Bi2 S4 Sn3 Te2 in No. 166 / G0W0 from HSE06 with spin-orbit coupling / signed inversion gap at the G0W0 level (negative when bands are inverted): -0.03 eV / energy margin of the topological classification (G0W0): 0.03 eV / lasting inversion energy from one-shot GW: 0.00 eV